Relaxed structures from a DFT study of these cases:
- an O vacancy with added F near the interface of orthorhombic Hf0.5Zr0.5O2(100) on amorphous Al2O3
- an O vacancy near the interface of orthorhombic Hf0.5Zr0.5O2(100) on amorphous Al2O3

They can include metastable forms and reference structures, such as a clean host or a free molecule. Learned potentials proposed many of the starting structures, and made any amorphous part.

A periodic cell (Al54FHf25O181Zr25, net moment 1 μB), relaxed in r2SCAN:
286
Lattice="11.3069 0 0 0.0483 11.343 0 0 0 24.4208" pbc="T T T"
O 7.103 3.967 0.042
O 6.196 1.599 0.088
O 3.615 8.186 0.105
O 7.506 8.713 0.121
O 4.48 10.785 0.088
O 1.379 3.418 0.152
O 4.687 4.486 0.223
O 8.612 6.135 0.157
O 10.068 10.098 0.369
O 8.973 2.186 0.489
O 11.119 6.465 0.516
O 1.803 10.996 0.521
Zr 6.419 11.098 0.934
Zr 4.134 6.391 1.048
Zr 1.904 1.663 1.132
Zr 8.857 4.267 1.142
Zr 11.09 8.341 1.223
Hf 1.065 5.075 1.41
Hf 3.243 9.739 1.448
Hf 9.869 0.631 1.54
Hf 5.53 3.044 1.461
Hf 7.545 7.23 1.508
O 3.783 1.83 1.786
O 1.549 8.583 2.044
O 8.166 10.949 1.963
O 10.638 4.045 2.065
O 5.927 6.184 2.231
O 9.437 7.937 2.422
O 0.406 1.146 2.491
O 2.786 5.644 2.524
O 5.09 10.202 2.46
O 7.304 3.421 2.564
O 6.061 1.218 2.7
O 3.862 7.999 2.725
O 1.61 3.399 2.765
O 8.371 5.685 2.794
O 10.586 10.274 2.834
O 0.369 6.396 3.106
O 7.092 8.54 3.13
O 2.647 10.926 3.111
O 9.38 1.759 3.215
O 4.871 3.94 3.226
Zr 4.348 0.636 3.727
Zr 8.812 9.69 3.699
Zr 11.13 2.905 3.784
Zr 2.109 7.434 3.781
Zr 6.599 5.139 3.86
Hf 7.546 1.863 4.08
Hf 3.051 4.078 4.103
Hf 9.884 6.379 4.081
Hf 5.306 8.652 4.075
Hf 0.807 10.921 4.085
O 3.114 1.989 4.571
O 0.941 8.87 4.616
O 7.701 11.133 4.622
O 9.956 4.349 4.655
O 5.394 6.562 4.701
O 0.146 1.293 5.123
O 2.408 5.847 5.147
O 9.228 8.128 5.101
O 4.707 10.389 5.114
O 6.93 3.551 5.206
O 5.789 1.346 5.377
O 1.27 3.568 5.396
O 8.072 5.886 5.409
O 3.548 8.134 5.377
O 10.359 10.399 5.398
O 8.841 2.045 5.831
O 11.121 6.56 5.815
O 6.71 8.901 5.757
O 2.068 11.072 5.832
O 4.159 4.17 5.865
Zr 1.968 1.798 6.396
Zr 8.722 4.104 6.422
Zr 4.187 6.347 6.4
Zr 11.04 8.665 6.38
Zr 6.515 10.978 6.411
Hf 10.002 0.638 6.713
Hf 0.964 5.142 6.746
Hf 7.902 7.504 6.733
Hf 5.486 2.921 6.789
Hf 3.241 9.687 6.755
F 5.967 5.188 7.042
O 5.854 7.469 7.165
O 3.797 1.67 7.271
O 10.543 4.004 7.317
O 1.505 8.568 7.285
O 8.35 10.852 7.291
O 0.478 1.131 7.733
O 2.76 5.629 7.753
O 9.641 7.939 7.795
O 5.072 10.172 7.761
O 7.368 3.32 7.871
O 6.166 1.126 8.034
O 8.313 5.761 8.006
O 10.702 10.233 8.002
O 1.602 3.387 8.057
O 3.725 8.023 8.082
O 9.443 1.697 8.522
O 0.371 6.228 8.479
O 7.361 8.636 8.517
O 2.696 10.809 8.491
O 4.906 3.741 8.647
Zr 4.401 0.566 9.055
Zr 11.112 2.845 9.071
Zr 6.642 4.998 9.119
Zr 2.082 7.364 9.07
Zr 8.941 9.765 9.095
Hf 5.461 8.513 9.222
Hf 0.856 10.832 9.301
Hf 7.639 1.811 9.445
Hf 3.077 3.96 9.401
Hf 9.877 6.384 9.372
O 5.394 6.475 9.653
O 3.155 1.915 9.94
O 0.928 8.82 9.922
O 10.031 4.346 9.991
O 7.747 11.161 9.996
O 0.217 1.184 10.324
O 2.432 5.693 10.287
O 9.325 8.108 10.443
O 7.001 3.522 10.462
O 4.753 10.288 10.458
O 8.066 5.849 10.58
O 5.733 1.311 10.713
O 3.543 8.002 10.688
O 10.344 10.443 10.654
O 1.312 3.457 10.751
O 6.756 8.839 10.996
O 8.922 2.011 11.19
O 4.375 4.217 11.244
O 11.142 6.586 11.179
O 2.125 10.886 11.199
Zr 1.893 1.518 11.572
Zr 8.664 4.152 11.717
Zr 4.099 6.252 11.654
Zr 11.075 8.75 11.674
Zr 6.507 10.807 11.683
Hf 0.837 5.047 11.911
Hf 7.886 7.419 11.957
Hf 3.422 9.507 12.084
Hf 10.015 0.598 12.202
Hf 5.379 2.717 12.215
O 5.92 6.792 12.317
O 10.489 4.105 12.678
O 8.461 10.65 12.706
O 3.455 1.967 12.767
O 2.385 5.902 12.774
O 1.525 8.508 12.795
O 0.398 1.614 12.971
O 7.117 3.391 13.013
O 8.354 5.712 13.131
O 9.692 8.074 13.148
O 11.135 10.341 13.134
O 6.141 0.898 13.203
O 5.215 9.779 13.173
O 3.838 7.686 13.447
O 7.391 8.249 13.825
O 9.436 1.97 13.937
O 1.39 3.856 13.935
Al 5.64 7.776 13.888
O 2.889 10.43 13.882
Al 10.99 2.961 13.976
O 4.439 3.8 14.145
Al 2.128 7.158 14.069
Al 8.686 9.493 14.087
Al 2.926 2.893 14.196
Al 1.226 9.91 14.199
Al 7.93 2.727 14.402
O 0.33 6.359 14.476
Al 6.419 0.327 14.837
Al 7.701 5.74 14.769
O 5.948 6.081 14.794
Al 10.199 7.348 14.755
Al 4.229 9.945 14.995
Al 4.494 5.17 15.207
O 1.595 8.422 15.299
O 7.797 10.548 15.266
Al 0.983 4.954 15.418
O 2.776 5.818 15.378
O 10.046 9.047 15.417
O 6.991 1.81 15.514
O 8.102 4.142 15.451
O 5.287 8.522 15.485
O 2.383 2.082 15.557
O 10.819 3.863 15.609
O 0.789 10.973 15.638
O 8.936 6.605 15.753
O 5.079 11.318 15.796
Al 1.673 0.894 16.51
O 3.25 9.941 16.516
Al 11.028 9.964 16.592
Al 9.386 3.987 16.683
O 4.462 4.885 16.96
Al 6.127 8.148 16.997
Al 2.226 8.647 16.957
Al 8.225 10.303 16.964
Al 7.328 1.985 17.208
O 1.177 5.23 17.235
O 9.081 2.324 17.285
O 7.864 8.631 17.336
O 6.659 6.458 17.425
O 9.828 10.904 17.449
Al 2.937 5.666 17.473
Al 4.353 11.003 17.485
O 0.481 1.4 17.743
Al 8.566 6.888 17.681
O 7.307 0.29 17.758
O 3.106 7.388 17.775
O 0.733 9.179 17.82
O 2.797 0.628 17.862
O 6.452 3.216 17.936
Al 5.952 4.86 17.916
O 5.35 9.422 17.92
O 8.991 5.082 18.007
Al 10.125 1.203 18.203
O 10.341 7.159 18.26
Al 0.226 5.859 18.605
O 5.065 0.295 19.005
Al 1.649 1.096 19.171
O 3.115 5.354 19.3
Al 0.05 8.346 19.309
Al 6.899 0.105 19.471
O 1.222 7.008 19.496
Al 4.998 9.234 19.607
O 1.67 2.852 19.743
O 5.859 4.956 19.679
O 7.982 6.824 19.72
O 10.187 2.11 19.769
O 10.853 4.742 19.786
Al 3.064 7.249 19.762
O 3.22 9.215 19.835
O 4.992 7.494 19.869
O 8.758 0.17 20.037
Al 9.04 5.143 19.965
O 0.527 11.199 19.972
O 9.831 8.913 20.137
Al 3.049 3.89 20.24
O 4.444 2.841 20.315
O 8.119 3.704 20.32
Al 6.307 6.476 20.345
Al 4.443 1.088 20.439
O 6.799 1.633 20.364
Al 0.074 3.201 20.408
O 6.419 10.014 20.356
O 2.76 0.559 20.514
Al 6.269 3.384 20.456
Al 8.59 1.974 20.638
Al 2.055 10.254 20.744
Al 10.246 10.605 20.657
O 0.825 8.953 20.973
Al 8.904 7.712 21.143
O 9.313 6.005 21.571
O 3.039 7.18 21.802
O 2.509 4.304 21.932
O 5.003 0.308 21.962
O 7.742 8.72 22.048
O 0.202 2.764 22.117
O 6.417 6.269 22.081
Al 6.321 10.308 22.104
O 6.213 3.529 22.274
O 8.726 2.07 22.406
O 0.463 6.365 22.441
Al 0.272 8.124 22.41
O 2.782 10.109 22.416
O 10.295 10.586 22.408
Al 2.123 5.911 22.64
O 5.295 8.906 22.558
Al 3.591 8.563 22.798
Al 1.782 2.989 22.907
O 9.867 8.003 22.904
Al 3.64 0.154 23.101
Al 6.585 7.792 23.118
Al 10.054 6.015 23.294
O 2.724 1.611 23.382
Al 7.27 2.501 23.381
Al 10.174 2.479 23.419
Al 6.043 4.988 23.4
Al 8.844 9.601 23.404
O 7.434 10.89 23.379
O 10.027 4.237 23.771
O 0.814 8.953 23.829
Al 0.246 10.695 23.814
O 11.142 1.113 24.23
O 5.912 6.691 24.335
O 2.41 5.844 24.371

A periodic cell (Al54FHf25O181Zr25, net moment 1 μB), relaxed in r2SCAN:
286
Lattice="11.3069 0 0 0.0483 11.343 0 0 0 24.4208" pbc="T T T"
O 7.1 3.971 0.032
O 6.184 1.611 0.074
O 1.374 3.422 0.149
O 8.618 6.126 0.143
O 3.614 8.192 0.105
O 7.525 8.701 0.1
O 4.479 10.788 0.091
O 4.685 4.496 0.217
O 10.075 10.096 0.377
O 8.979 2.188 0.493
O 11.122 6.472 0.508
O 1.805 10.997 0.521
Zr 6.414 11.117 0.936
Zr 4.133 6.4 1.046
Zr 1.893 1.664 1.131
Zr 8.858 4.264 1.133
Zr 11.089 8.34 1.232
Hf 1.063 5.082 1.402
Hf 9.862 0.622 1.548
Hf 5.525 3.052 1.453
Hf 7.545 7.226 1.489
Hf 3.245 9.745 1.455
O 3.776 1.838 1.783
O 8.155 10.947 1.955
O 10.631 4.081 2.078
O 1.55 8.595 2.054
O 5.915 6.191 2.235
O 9.433 7.932 2.409
O 0.399 1.138 2.491
O 2.783 5.646 2.519
O 5.087 10.221 2.471
O 7.295 3.44 2.556
O 6.064 1.236 2.685
O 3.877 8.002 2.727
O 1.59 3.394 2.751
O 8.366 5.691 2.789
O 10.544 10.281 2.871
O 0.379 6.415 3.098
O 7.076 8.548 3.063
O 2.643 10.924 3.113
O 9.377 1.793 3.198
O 4.865 3.942 3.227
Zr 4.349 0.641 3.713
Zr 8.751 9.681 3.722
Zr 11.111 2.908 3.784
Zr 6.602 5.149 3.847
Zr 2.129 7.444 3.782
Hf 7.55 1.896 4.076
Hf 3.034 4.06 4.079
Hf 9.899 6.375 4.057
Hf 5.328 8.656 4.097
Hf 0.797 10.916 4.086
O 3.077 1.969 4.545
O 0.958 8.87 4.625
O 7.76 11.226 4.602
O 9.937 4.36 4.66
O 5.418 6.558 4.746
O 0.136 1.288 5.118
O 2.411 5.84 5.148
O 9.276 8.111 5.075
O 4.71 10.391 5.115
O 6.916 3.575 5.219
O 5.785 1.351 5.351
O 1.24 3.569 5.389
O 8.039 5.912 5.416
O 3.571 8.13 5.38
O 10.372 10.389 5.429
O 6.838 8.999 5.628
O 8.849 2.078 5.835
O 4.075 4.092 5.85
O 11.13 6.555 5.809
O 2.071 11.071 5.838
Zr 1.968 1.798 6.382
Zr 8.701 4.133 6.435
Zr 4.152 6.267 6.397
Zr 11.056 8.662 6.379
Zr 6.532 10.96 6.364
Hf 9.995 0.644 6.704
Hf 0.938 5.136 6.745
Hf 7.895 7.576 6.67
Hf 3.259 9.685 6.744
Hf 5.5 2.919 6.772
O 5.731 5.076 7.237
F 5.87 7.335 7.164
O 3.789 1.666 7.272
O 10.525 4.03 7.33
O 1.531 8.564 7.288
O 8.347 10.857 7.289
O 0.475 1.128 7.727
O 2.737 5.605 7.778
O 9.606 7.963 7.761
O 5.082 10.166 7.757
O 7.4 3.319 7.898
O 6.156 1.147 8.025
O 8.287 5.799 7.993
O 10.697 10.225 8.015
O 1.573 3.387 8.064
O 3.784 7.99 8.069
O 9.444 1.683 8.528
O 0.364 6.269 8.472
O 7.293 8.638 8.47
O 2.701 10.797 8.497
O 4.895 3.758 8.647
Zr 4.395 0.576 9.033
Zr 11.081 2.844 9.071
Zr 6.647 5.053 9.134
Zr 2.094 7.394 9.054
Zr 8.913 9.77 9.081
Hf 5.436 8.561 9.304
Hf 0.85 10.847 9.293
Hf 7.627 1.834 9.442
Hf 3.006 4.004 9.411
Hf 9.865 6.396 9.355
O 5.403 6.516 9.742
O 3.172 1.952 9.929
O 0.94 8.836 9.924
O 10.022 4.361 9.982
O 7.737 11.171 9.988
O 0.224 1.199 10.327
O 2.406 5.732 10.298
O 9.319 8.124 10.419
O 6.979 3.541 10.477
O 4.762 10.3 10.465
O 8.085 5.87 10.592
O 10.337 10.457 10.646
O 5.732 1.324 10.708
O 3.544 8.035 10.689
O 1.315 3.486 10.751
O 6.77 8.862 11.004
O 8.926 2.031 11.182
O 4.361 4.24 11.226
O 11.124 6.605 11.183
O 2.137 10.911 11.199
Zr 1.908 1.539 11.564
Zr 8.665 4.168 11.719
Zr 4.12 6.277 11.652
Zr 11.076 8.767 11.662
Zr 6.517 10.84 11.693
Hf 0.837 5.082 11.92
Hf 7.898 7.434 11.967
Hf 3.42 9.533 12.099
Hf 10.026 0.617 12.192
Hf 5.391 2.749 12.195
O 5.931 6.814 12.341
O 10.493 4.121 12.673
O 8.465 10.676 12.704
O 3.467 1.99 12.757
O 2.394 5.927 12.774
O 1.526 8.531 12.794
O 0.409 1.634 12.962
O 7.122 3.415 13.017
O 8.361 5.731 13.139
O 9.694 8.096 13.142
O 11.137 10.361 13.126
O 6.152 0.931 13.203
O 5.218 9.814 13.177
O 3.844 7.716 13.451
O 7.398 8.276 13.829
O 9.442 1.988 13.93
O 1.396 3.876 13.931
Al 5.649 7.795 13.9
O 2.886 10.451 13.89
Al 10.997 2.978 13.971
O 4.442 3.828 14.133
Al 2.135 7.179 14.068
Al 8.691 9.519 14.087
Al 2.934 2.913 14.188
Al 1.222 9.927 14.2
Al 7.935 2.74 14.402
O 0.331 6.375 14.465
Al 10.199 7.365 14.749
Al 6.418 0.348 14.837
Al 7.705 5.753 14.776
O 5.953 6.101 14.805
Al 4.231 9.964 14.999
Al 4.496 5.19 15.206
O 1.595 8.438 15.299
O 7.801 10.572 15.266
Al 0.987 4.972 15.414
O 2.778 5.838 15.376
O 10.051 9.065 15.41
O 6.994 1.83 15.517
O 2.39 2.094 15.545
O 8.108 4.156 15.452
O 5.293 8.544 15.489
O 10.825 3.878 15.604
O 0.788 10.99 15.637
O 8.941 6.622 15.754
O 5.08 11.337 15.798
Al 1.677 0.912 16.506
O 3.252 9.954 16.519
Al 11.03 9.979 16.593
Al 9.393 4.001 16.681
O 4.463 4.897 16.957
Al 6.131 8.164 17.001
Al 2.228 8.66 16.958
Al 8.225 10.32 16.965
Al 7.331 2.001 17.21
O 1.179 5.245 17.232
O 9.085 2.338 17.281
O 7.868 8.647 17.335
O 6.661 6.473 17.426
O 9.829 10.919 17.449
Al 2.938 5.679 17.474
Al 4.354 11.019 17.487
O 0.484 1.415 17.739
Al 8.569 6.902 17.684
O 7.31 0.306 17.761
O 3.108 7.4 17.774
O 0.735 9.192 17.819
O 2.799 0.645 17.858
O 6.453 3.23 17.942
Al 5.953 4.875 17.915
O 5.352 9.437 17.922
O 8.994 5.094 18.005
Al 10.13 1.218 18.198
O 10.344 7.17 18.259
Al 0.228 5.869 18.604
O 5.065 0.31 19.005
Al 1.65 1.105 19.17
O 3.114 5.364 19.298
Al 0.052 8.357 19.309
Al 6.898 0.115 19.473
O 1.224 7.019 19.494
Al 4.996 9.245 19.607
O 1.669 2.86 19.741
O 5.858 4.971 19.676
O 7.986 6.834 19.716
O 10.185 2.116 19.766
O 10.855 4.748 19.782
Al 3.064 7.26 19.763
O 3.218 9.224 19.834
O 4.993 7.505 19.867
O 8.753 0.176 20.046
Al 9.042 5.15 19.962
O 0.526 11.209 19.971
O 9.832 8.923 20.133
Al 3.047 3.898 20.238
O 4.442 2.851 20.308
O 8.119 3.711 20.314
Al 6.31 6.489 20.342
Al 4.444 1.098 20.442
O 6.796 1.643 20.365
Al 0.073 3.206 20.407
Al 6.268 3.395 20.444
O 6.414 10.026 20.356
O 2.761 0.567 20.511
Al 8.588 1.981 20.638
Al 2.055 10.263 20.746
Al 10.245 10.614 20.66
O 0.826 8.961 20.974
Al 8.908 7.72 21.142
O 9.313 6.009 21.566
O 3.04 7.187 21.8
O 2.506 4.309 21.93
O 5.002 0.316 21.965
O 7.741 8.73 22.036
O 0.2 2.761 22.115
O 6.418 6.278 22.078
Al 6.323 10.314 22.105
O 6.206 3.542 22.262
O 8.72 2.078 22.406
O 0.463 6.368 22.435
Al 0.274 8.128 22.41
O 2.782 10.116 22.416
O 10.295 10.592 22.412
Al 2.124 5.917 22.636
O 5.295 8.913 22.559
Al 3.591 8.57 22.8
Al 1.779 2.992 22.904
O 9.867 8.008 22.892
Al 3.64 0.159 23.105
Al 6.59 7.798 23.112
Al 10.056 6.014 23.288
O 2.722 1.616 23.382
Al 7.255 2.51 23.365
Al 10.172 2.475 23.421
Al 6.041 4.997 23.394
Al 8.846 9.602 23.403
O 7.433 10.893 23.384
O 10.036 4.235 23.769
O 0.814 8.953 23.831
Al 0.248 10.695 23.819
O 11.141 1.112 24.235
O 5.916 6.697 24.334
O 2.41 5.85 24.366

A periodic cell (Al54FHf25O181Zr25, net moment 1 μB), relaxed in r2SCAN:
286
Lattice="11.3069 0 0 0.0483 11.343 0 0 0 24.4208" pbc="T T T"
O 7.111 3.965 0.025
O 6.194 1.6 0.08
O 8.62 6.127 0.148
O 3.624 8.182 0.113
O 7.518 8.704 0.112
O 4.486 10.776 0.089
O 1.382 3.416 0.154
O 4.693 4.489 0.225
O 10.079 10.087 0.371
O 8.991 2.18 0.489
O 11.127 6.463 0.508
O 1.817 10.99 0.516
Zr 6.422 11.101 0.94
Zr 1.907 1.659 1.133
Zr 8.863 4.257 1.135
Zr 4.141 6.39 1.059
Zr 11.101 8.332 1.236
Hf 1.069 5.076 1.412
Hf 9.877 0.617 1.537
Hf 5.533 3.042 1.459
Hf 7.55 7.222 1.503
Hf 3.252 9.733 1.463
O 3.785 1.83 1.787
O 8.169 10.956 1.957
O 10.644 4.054 2.066
O 1.559 8.583 2.057
O 5.923 6.19 2.254
O 9.439 7.923 2.408
O 0.413 1.133 2.487
O 7.309 3.415 2.534
O 2.792 5.639 2.524
O 5.096 10.206 2.463
O 6.061 1.218 2.691
O 3.874 7.994 2.749
O 1.613 3.393 2.765
O 8.374 5.675 2.787
O 10.579 10.261 2.848
O 0.377 6.408 3.1
O 7.096 8.544 3.094
O 2.649 10.926 3.112
O 9.398 1.768 3.199
O 4.88 3.943 3.232
Zr 4.355 0.625 3.724
Zr 8.798 9.666 3.717
Zr 11.133 2.9 3.781
Zr 2.126 7.418 3.799
Zr 6.621 5.122 3.859
Hf 7.568 1.835 4.056
Hf 3.055 4.07 4.106
Hf 9.885 6.373 4.078
Hf 5.34 8.64 4.102
Hf 0.808 10.907 4.085
O 3.119 1.978 4.572
O 0.974 8.868 4.64
O 7.731 11.152 4.612
O 9.965 4.344 4.655
O 5.474 6.578 4.773
O 0.157 1.28 5.118
O 2.413 5.827 5.146
O 9.253 8.109 5.078
O 4.689 10.371 5.106
O 6.964 3.497 5.151
O 5.791 1.305 5.374
O 1.266 3.555 5.392
O 8.085 5.889 5.404
O 3.597 8.086 5.415
O 10.365 10.386 5.407
O 6.743 8.929 5.729
O 8.874 2.039 5.818
O 11.132 6.551 5.813
O 2.074 11.072 5.838
O 4.129 4.129 5.881
Zr 1.978 1.794 6.388
Zr 8.715 4.094 6.411
Zr 11.016 8.641 6.371
Zr 6.521 10.912 6.392
Zr 4.266 6.308 6.453
Hf 10.013 0.639 6.7
Hf 0.973 5.131 6.727
Hf 7.785 7.505 6.746
Hf 3.23 9.666 6.732
Hf 5.495 2.868 6.768
F 6.08 4.966 6.855
O 3.791 1.65 7.292
O 10.547 3.978 7.309
O 1.494 8.549 7.285
O 8.357 10.872 7.295
O 5.918 7.089 7.53
O 0.488 1.123 7.738
O 2.751 5.62 7.756
O 9.562 7.952 7.784
O 5.043 10.126 7.75
O 7.379 3.254 7.856
O 8.35 5.713 7.994
O 10.717 10.216 7.991
O 6.144 1.088 8.053
O 1.606 3.38 8.056
O 3.723 7.974 8.051
O 9.447 1.663 8.541
O 0.348 6.234 8.468
O 7.301 8.726 8.542
O 2.694 10.774 8.504
O 4.896 3.805 8.607
Zr 6.597 5.057 9.017
Zr 2.053 7.362 9.043
Zr 4.391 0.521 9.052
Zr 11.104 2.848 9.053
Zr 8.95 9.792 9.059
Hf 5.416 8.373 9.182
Hf 0.851 10.843 9.291
Hf 7.615 1.811 9.426
Hf 3.072 3.969 9.388
Hf 9.851 6.397 9.351
O 5.296 6.371 9.855
O 0.912 8.822 9.917
O 3.181 1.917 9.951
O 10.047 4.36 9.995
O 7.718 11.113 10.041
O 0.212 1.192 10.329
O 2.41 5.698 10.288
O 7.003 3.57 10.382
O 9.299 8.15 10.451
O 4.763 10.293 10.515
O 8.061 5.881 10.563
O 10.343 10.462 10.644
O 5.747 1.328 10.732
O 1.308 3.457 10.74
O 3.505 8.013 10.673
O 6.678 8.681 11.029
O 8.894 2.018 11.182
O 11.101 6.609 11.177
O 2.115 10.89 11.205
O 4.324 4.21 11.285
Zr 1.89 1.532 11.559
Zr 4.052 6.254 11.649
Zr 8.633 4.142 11.66
Zr 11.086 8.776 11.662
Zr 6.486 10.847 11.711
Hf 0.792 5.05 11.883
Hf 8.012 7.392 12.001
Hf 3.418 9.515 12.074
Hf 10.012 0.614 12.184
Hf 5.332 2.723 12.221
O 5.961 6.972 12.284
O 10.454 4.117 12.668
O 8.451 10.642 12.699
O 3.434 1.953 12.797
O 2.319 5.928 12.755
O 1.523 8.534 12.797
O 0.384 1.63 12.961
O 7.089 3.386 12.982
O 8.327 5.699 13.121
O 11.126 10.362 13.138
O 6.111 0.887 13.217
O 9.732 8.077 13.169
O 5.241 9.747 13.189
O 3.84 7.667 13.426
O 9.415 1.982 13.927
O 1.367 3.87 13.921
Al 5.652 7.889 13.877
O 7.436 8.256 13.857
O 2.905 10.435 13.884
Al 10.967 2.977 13.963
O 4.418 3.819 14.135
Al 2.112 7.168 14.066
Al 8.705 9.521 14.102
Al 2.902 2.914 14.199
Al 1.229 9.933 14.197
Al 7.914 2.755 14.384
O 0.326 6.378 14.506
O 5.928 6.112 14.692
Al 7.691 5.778 14.771
Al 10.218 7.379 14.792
Al 6.416 0.341 14.857
Al 4.213 9.967 15.028
Al 4.482 5.206 15.178
O 1.599 8.445 15.296
O 7.799 10.569 15.274
O 8.08 4.169 15.44
Al 0.973 4.957 15.416
O 2.766 5.833 15.36
O 10.05 9.077 15.432
O 6.984 1.835 15.506
O 5.276 8.542 15.498
O 2.365 2.137 15.582
O 10.802 3.874 15.601
O 0.798 11.001 15.636
O 8.939 6.622 15.754
O 5.072 11.336 15.812
Al 1.663 0.931 16.52
O 3.241 9.957 16.538
Al 11.036 10 16.601
Al 9.369 4 16.674
O 4.471 4.918 16.931
Al 6.123 8.167 17.007
Al 2.219 8.655 16.962
Al 8.225 10.316 16.973
Al 7.32 1.997 17.203
O 1.181 5.231 17.23
O 9.071 2.339 17.285
O 7.86 8.644 17.342
O 6.659 6.464 17.378
Al 2.939 5.674 17.468
O 9.824 10.925 17.452
Al 4.343 11.022 17.505
Al 8.565 6.899 17.684
O 7.297 0.302 17.755
O 0.467 1.409 17.753
O 3.106 7.395 17.768
O 0.729 9.193 17.82
O 2.791 0.654 17.865
O 6.435 3.223 17.928
Al 5.952 4.871 17.902
O 5.347 9.438 17.928
O 8.977 5.091 18
Al 10.111 1.219 18.217
O 10.343 7.163 18.252
Al 0.229 5.864 18.599
O 5.059 0.308 19.015
Al 1.641 1.105 19.181
O 3.119 5.359 19.291
Al 0.048 8.352 19.309
Al 6.893 0.116 19.472
O 1.225 7.015 19.487
Al 4.997 9.243 19.615
O 1.666 2.862 19.742
O 5.86 4.969 19.664
O 7.978 6.832 19.707
O 10.184 2.128 19.775
O 10.85 4.75 19.776
Al 3.064 7.256 19.762
O 3.218 9.221 19.833
O 4.995 7.501 19.859
O 8.763 0.184 20.021
Al 9.037 5.149 19.959
O 0.523 11.204 19.975
O 9.827 8.92 20.127
Al 3.046 3.897 20.239
O 4.441 2.849 20.309
O 8.112 3.713 20.311
Al 6.307 6.483 20.348
O 6.798 1.642 20.364
Al 0.074 3.214 20.413
Al 6.263 3.394 20.447
O 6.42 10.025 20.357
O 2.755 0.564 20.517
Al 4.436 1.096 20.452
Al 8.587 1.987 20.639
Al 2.053 10.257 20.749
Al 10.242 10.61 20.658
O 0.824 8.953 20.97
Al 8.907 7.717 21.143
O 9.31 6.007 21.561
O 3.04 7.183 21.8
O 2.51 4.307 21.931
O 4.999 0.308 21.967
O 7.738 8.719 22.041
O 0.206 2.763 22.117
O 6.412 6.271 22.081
Al 6.321 10.308 22.109
O 6.203 3.535 22.263
O 8.723 2.074 22.404
O 0.465 6.36 22.433
Al 0.276 8.119 22.409
O 2.783 10.107 22.416
O 10.293 10.585 22.407
Al 2.126 5.912 22.643
O 5.294 8.903 22.555
Al 3.591 8.563 22.807
Al 1.784 2.989 22.91
O 9.868 8.002 22.887
Al 3.639 0.15 23.113
Al 6.589 7.792 23.121
Al 10.056 6.01 23.291
O 2.73 1.613 23.381
Al 7.257 2.502 23.367
Al 10.176 2.472 23.42
Al 6.043 4.989 23.401
Al 8.848 9.597 23.406
O 7.437 10.887 23.378
O 10.034 4.232 23.762
O 0.82 8.944 23.828
Al 0.255 10.686 23.816
O 11.151 1.103 24.224
O 5.923 6.688 24.342
O 2.417 5.845 24.371
